RuNi₂Al₃ [P4/mmm] / DFT-PBEsol / elastic stiffness c33 322.6 GPa / elastic stiffness c44 116.3 GPa / Poisson's ratio from the Hill-averaged bulk and shear moduli 0.266 / aggregate compressional wave velocity VP 6.892 km s⁻¹ / polycrystalline transverse sound velocity 3.890 km s⁻¹ / elastic Debye temperature θD 558.2 K
YZrAl [P4/nmm] / DFT-PBEsol / elastic stiffness c33 103.0 GPa / elastic stiffness c44 26.34 GPa / polarization-averaged intraband plasma energy 2.822 eV / Drude plasma frequency for light polarized in the basal plane 2.906 eV / ωp ∥ c 2.646 eV / direction-averaged resistivity scaling figure of merit (ρ0λ) 17.73 10⁻¹⁶ Ω m²
ordered Ti₁.₅Hf₀.₅AlC [P3m1] / DFT-HSE06 / elastic stiffness c33 290.7 GPa / elastic stiffness c44 120.7 GPa / Poisson's ratio from the Hill-averaged bulk and shear moduli 0.174 / aggregate compressional wave velocity VP 7.393 km s⁻¹ / polycrystalline transverse sound velocity 4.644 km s⁻¹ / elastic Debye temperature θD 625.1 K
Ba₂ScNaO₄ [P4/mmm] / DFT (LDA) / elastic stiffness c33 139.4 GPa / elastic stiffness c44 4.33 GPa / Poisson's ratio from the Hill-averaged bulk and shear moduli 0.360
YScInN₃ [P3m1] / DFT-PBEsol / elastic stiffness c33 344.1 GPa / elastic stiffness c44 88.19 GPa / Poisson's ratio from the Hill-averaged bulk and shear moduli 0.261 / aggregate compressional wave velocity VP 7.144 km s⁻¹ / polycrystalline transverse sound velocity 4.061 km s⁻¹ / elastic Debye temperature θD 577.2 K
TiNbNi₂Zn₂ [P3̄m1] / DFT-PBEsol / elastic stiffness c33 318.9 GPa / elastic stiffness c44 55.56 GPa / polarization-averaged intraband plasma energy 4.365 eV / Drude plasma frequency for light polarized in the basal plane 3.372 eV / ωp ∥ c 5.867 eV / direction-averaged resistivity scaling figure of merit (ρ0λ) 12.91 10⁻¹⁶ Ω m²
Co₂TiSi₂ [I4/mmm] / DFT-HSE06 / elastic stiffness c33 381.0 GPa / elastic stiffness c44 97.70 GPa / Poisson's ratio from the Hill-averaged bulk and shear moduli 0.274 / aggregate compressional wave velocity VP 7.676 km s⁻¹ / polycrystalline transverse sound velocity 4.283 km s⁻¹ / elastic Debye temperature θD 614.0 K
CaAl2SiSn [P3m1] / DFT-PBEsol / elastic stiffness c33 79.98 GPa / elastic stiffness c44 23.71 GPa / polarization-averaged intraband plasma energy 2.843 eV / Drude plasma frequency for light polarized in the basal plane 3.273 eV / ωp ∥ c 1.680 eV / direction-averaged resistivity scaling figure of merit (ρ0λ) 36.93 10⁻¹⁶ Ω m²
Sc₂PdAl₆ [P3̄m1] / DFT-PBEsol / elastic stiffness c33 124.6 GPa / elastic stiffness c44 26.15 GPa / Poisson's ratio from the Hill-averaged bulk and shear moduli 0.329 / aggregate compressional wave velocity VP 6.158 km s⁻¹ / polycrystalline transverse sound velocity 3.107 km s⁻¹ / elastic Debye temperature θD 400.3 K
Sr₂NiCuP₂ [P6̄m2] / DFT-PBEsol / elastic stiffness c33 120.1 GPa / elastic stiffness c44 42.71 GPa / polarization-averaged intraband plasma energy 3.452 eV / Drude plasma frequency for light polarized in the basal plane 4.220 eV / direction-averaged resistivity scaling figure of merit (ρ0λ) 24.85 10⁻¹⁶ Ω m² / ρλ figure of merit for basal-plane transport 16.91 10⁻¹⁶ Ω m²
BaAg₂Sn₃ [P6/mmm] / DFT-r2SCAN / elastic stiffness c33 109.3 GPa / elastic stiffness c44 10.81 GPa / Poisson's ratio from the Hill-averaged bulk and shear moduli 0.386 / aggregate compressional wave velocity VP 3.100 km s⁻¹ / polycrystalline transverse sound velocity 1.334 km s⁻¹ / elastic Debye temperature θD 149.4 K
NaBaNb₂O₆ [P4/mmm] / DFT-PBEsol / elastic stiffness c33 387.6 GPa / elastic stiffness c44 83.77 GPa / Poisson's ratio from the Hill-averaged bulk and shear moduli 0.265 / aggregate compressional wave velocity VP 7.625 km s⁻¹ / polycrystalline transverse sound velocity 4.311 km s⁻¹ / elastic Debye temperature θD 608.1 K
MoSi₂C₃ [I4̄m2] / DFT-r2SCAN / elastic stiffness c33 382.9 GPa / elastic stiffness c44 98.66 GPa / Poisson's ratio from the Hill-averaged bulk and shear moduli 0.313 / aggregate compressional wave velocity VP 8.655 km s⁻¹ / polycrystalline transverse sound velocity 4.516 km s⁻¹ / elastic Debye temperature θD 671.0 K
LaCuIn [P6₃/mmc] / DFT-r2SCAN (remark: doubtful: it relaxed to a cell whose proportions differ from the given one's by over 8%) / elastic stiffness c33 54.19 GPa / elastic stiffness c44 24.23 GPa / polarization-averaged intraband plasma energy 3.937 eV / Drude plasma frequency for light polarized in the basal plane 3.440 eV / ωp ∥ c 4.777 eV / direction-averaged resistivity scaling figure of merit (ρ0λ) 13.72 10⁻¹⁶ Ω m²
W3VC2Si2 [P3m1] / DFT-PBEsol / elastic stiffness c33 355.3 GPa / elastic stiffness c44 174.3 GPa / Poisson's ratio from the Hill-averaged bulk and shear moduli 0.316 / aggregate compressional wave velocity VP 5.806 km s⁻¹ / polycrystalline transverse sound velocity 3.014 km s⁻¹ / elastic Debye temperature θD 435.2 K
ZrPtGe₂ [P4/nmm] / DFT-PBEsol / elastic stiffness c33 208.5 GPa / elastic stiffness c44 87.15 GPa / Poisson's ratio from the Hill-averaged bulk and shear moduli 0.268 / aggregate compressional wave velocity VP 4.852 km s⁻¹ / polycrystalline transverse sound velocity 2.733 km s⁻¹ / elastic Debye temperature θD 352.3 K
Ag2GeMoN4 [I-4] / DFT-PBEsol / elastic stiffness c33 184.5 GPa / elastic stiffness c44 32.47 GPa / Poisson's ratio from the Hill-averaged bulk and shear moduli 0.388 / aggregate compressional wave velocity VP 5.175 km s⁻¹ / polycrystalline transverse sound velocity 2.213 km s⁻¹ / elastic Debye temperature θD 314.1 K
Li₇O₂Cl₃ [I4/mmm] / DFT-PBEsol / elastic stiffness c33 85.39 GPa / elastic stiffness c44 33.14 GPa / Poisson's ratio from the Hill-averaged bulk and shear moduli 0.224 / aggregate compressional wave velocity VP 6.644 km s⁻¹ / polycrystalline transverse sound velocity 3.961 km s⁻¹ / elastic Debye temperature θD 565.0 K
NiCuIn4 [P4/mmm] / DFT-HSE06 / elastic stiffness c33 126.5 GPa / elastic stiffness c44 42.43 GPa / Poisson's ratio from the Hill-averaged bulk and shear moduli 0.280 / aggregate compressional wave velocity VP 4.010 km s⁻¹ / polycrystalline transverse sound velocity 2.217 km s⁻¹ / elastic Debye temperature θD 269.6 K
HgCd5S3Se3 [P3m1] / DFT-PBEsol / elastic stiffness c33 88.59 GPa / elastic stiffness c44 13.76 GPa / Poisson's ratio from the Hill-averaged bulk and shear moduli 0.368 / aggregate compressional wave velocity VP 3.682 km s⁻¹ / polycrystalline transverse sound velocity 1.682 km s⁻¹ / elastic Debye temperature θD 189.3 K
Al₂BiSe [R3̄m] / DFT-PBEsol / elastic stiffness c33 83.42 GPa / elastic stiffness c44 35.74 GPa / Poisson's ratio from the Hill-averaged bulk and shear moduli 0.329 / aggregate compressional wave velocity VP 3.891 km s⁻¹ / polycrystalline transverse sound velocity 1.964 km s⁻¹ / elastic Debye temperature θD 232.3 K
NaGeAs [R3m] / DFT-PBEsol / elastic stiffness c33 55.29 GPa / elastic stiffness c44 14.56 GPa / Poisson's ratio from the Hill-averaged bulk and shear moduli 0.242 / aggregate compressional wave velocity VP 4.119 km s⁻¹ / polycrystalline transverse sound velocity 2.404 km s⁻¹ / elastic Debye temperature θD 277.7 K
Ru₆Ge₂Si [P6̄] / DFT-PBEsol / elastic stiffness c33 374.8 GPa / elastic stiffness c44 125.0 GPa / Poisson's ratio from the Hill-averaged bulk and shear moduli 0.337 / aggregate compressional wave velocity VP 5.930 km s⁻¹ / polycrystalline transverse sound velocity 2.940 km s⁻¹ / elastic Debye temperature θD 409.2 K
Ba₂AuP [R3m] / DFT-PBEsol / elastic stiffness c33 46.37 GPa / elastic stiffness c44 17.11 GPa / Poisson's ratio from the Hill-averaged bulk and shear moduli 0.296 / aggregate compressional wave velocity VP 2.827 km s⁻¹ / polycrystalline transverse sound velocity 1.523 km s⁻¹ / elastic Debye temperature θD 154.8 K